Computed values

gaseous MoBr(CO)3⁺, triplet, cation of: bromotricarbonylmolybdenum by ωB97X-D3(BJ) -> max. bond angle C-Mo-C 93 °